DFT results

formula & space group & case & functional & result \\
\hline
Ti4CrAlN2 & P-6m2 & +1% uniaxial strain along [0001] & WC & magnetic moment 0.31 μB per atom \\
ScInN2 & Pmn21 & - & DFT (r2SCAN) & calculated smallest direct gap 1.932 eV \\